With DFT-LDA, we obtain for Pb$_2$Sn$_4$Zn$_2$SeS$_7$ in P1, #1 (remark: doubtful: it includes the strain energy of another functional's geometry) a ΔE$_{mix}$ vs. Cm PbSn$_2$ZnS$_4$ and Cm PbSn$_2$ZnSe$_4$ of -2.293 meV per atom.